Computed values

| crystal | case | functional | remark | harmonic wavenumber [cm-1] |
|---|---|---|---|---|
| bixbyite indium(III) oxide | complex of a vacancy on the In sublattice and an interstitial H atom, charge -2, C1 symmetry, local vibrational mode: the 3rd highest of 3, a bend or wag of H across its bond to O | HSE06 at r2SCAN's lattice | - | 804 |
| adsorbate-free Ru(0001) | band of the antisymmetric C-H stretch of CH3 bonded to three Ru (one mode per cell) at the reacting site before the step Me* + H* → CH4 (earlier: CH4 dissociates at a bond to H), 1.0 nm² surface cell | DFT (PBEsol) | such values missed their lab check in r2SCAN+rVV10 | 2640 |